Compound; System; Method; Remark; Result
dissociation of adsorbed CH3OH into adsorbed CH3 and OH on Ru(0001) with 1.3 ethylbenzene (PhEt) molecules per nm² already adsorbed; 1.59 nm² cell, PhEt: ethylbenzene; optB88-vdW//rev-vdW-DF2; "the same calculation in rev-vdW-DF2 missed its lab check on clean surfaces' barriers; only an estimate, as no saddle converged"; "intrinsic activation energy of the surface step, from the adsorbed reactant 1.06 eV; reverse barrier referenced to the products adsorbed separately 1.81 eV; transition-state energy referenced to the vapour-phase reactant 0.41 eV"
one Pb atom on a substrate-free 1T-PtS2 single layer with an isolated S vacancy in the upper atomic plane of S; initial adsorption site, atom arriving from below; r2SCAN+rVV10; this method missed its lab check; out-of-plane position relative to the sheet center plane -2.79 Å
aluminum (111) (clean starting surface, added oxygen coverage 3.6 nm⁻²); recoil ejection of AlO from the surface, recoil of 12.33 eV along the outward normal given to the entire AlO group with the ligands it shares with neighbours, 6 Al–Al, 1 Al–O and 2 O–Al surface bonds, Al 0.61 Å beneath the top atom, cell area 0.83 nm², 0 K, one trajectory; r2SCAN molecular dynamics; -; backward pull on the AlO unit 175.65 fs into the trajectory 0.25 eV/Å
a free-standing (001) film of 3 cation layers cut from polar orthorhombic (Pca21) ZrO2; polar axis c, bare; r2SCAN+rVV10; "not checked against measurements; it may have no barrier to the lower form; only metastable"; "mean d(M–O_2c) at the P⁺ surface 2.00 Å; mean QTAIM charge of O with 2 nearest-neighbour cations at the polarisation's positive face -1.29 e; mean d(M–O_4c) at the P⁺ surface 2.27 Å; mean QTAIM charge of O with 4 nearest-neighbour cations at the polarisation's positive face -1.39 e"
clean, distorted cubic TaN(100) surface; "C atom (bonded to H, N and 2 C; one of 2 alike) of intact adsorbed SiH3(NiPr2), surface coverage 0.65 nm⁻²"; r2SCAN on r2SCAN+rVV10 geometries; "the thin slab distorts; the surface is metastable, as it has a lower form; at best metastable, as a reacted form is lower; the hole is probably overscreened in this small cell"; "Bader charge of C with the core hole (hole charge included) -0.72 e; Bader electrons gained by the adsorbate upon core-hole creation (overestimates the charge transfer) 0.37"
gas-phase abstraction from Sn(CH3)4 by atomic oxygen to form Sn(CH2)(CH3)3 and OH; -; transition-state theory with Eckart tunneling on ωB97M-V//ωB97X-D3(BJ); -; "base-10 logarithm of the high-pressure-limit probability of reaction per collision at 100 °C -4.1; base-10 logarithm of the high-pressure-limit probability of reaction per collision at 200 °C -3.8; base-10 logarithm of the high-pressure-limit probability of reaction per collision at 300 °C -3.5; base-10 logarithm of the high-pressure-limit probability of reaction per collision at 400 °C -3.3"
H-adsorbed β-Si3N4(10-10) (13.6 atoms/nm² added to the pristine surface); reaction 1/2 H2(g) → H(surface), 1.32 nm² surface cell; RPBE//r2SCAN+rVV10; "not checked against measurements; a rebuilt layer, which a real surface needn't reach"; "coverage-averaged reaction energy, 0 → this coverage -0.83 eV; mean ΔE_rxn from 9.1 nm⁻² up to this coverage 0.30 eV"
bare (001) surface of monoclinic HfO2; "C atom (in C5HF6O2; bonded to O and 2 C) of reacted hexafluoroacetylacetone (enol) (split into C5HF6O2 (on Hf and O) and H (on O)), surface coverage 0.95 nm⁻²"; PBEsol ΔSCF on r2SCAN+rVV10 geometries; "its lab check passed, but had no case like this; the surface is metastable, as it has a lower form; other products may be lower"; C 1s binding energy (referenced to the vacuum level of the adsorbate-free surface, calibrated to one measured line) 291.74 eV